Simulation summary

## CoAg [P6̄m2], -2.4% uniaxial strain parallel to [112̄0]
LDA results
magnetic moment: 0.8 μB per atom

## half-Heusler IrMnSb
GGA-PBE results
volume: 19 Å³/atom